Calculated properties

## ZrIrSi (space group Pnma)
the bands' velocities (r²SCAN, with PBEsol's spin-orbit correction) results
plasma frequency (r2SCAN, with any SOC correction): 2.71 eV

## Cd3BeTe4 (space group P-43m)
r²SCAN+rVV10 results
volume per atom: 31 Å3/atom

## hexagonal C3SiV4 (space group P63/mmc, #194), (10-12) face
r²SCAN results
work function Φ: 3.9 eV

## Sc2RhGa (space group P4/mmm)
r²SCAN results
volume per atom: 18 Å3/atom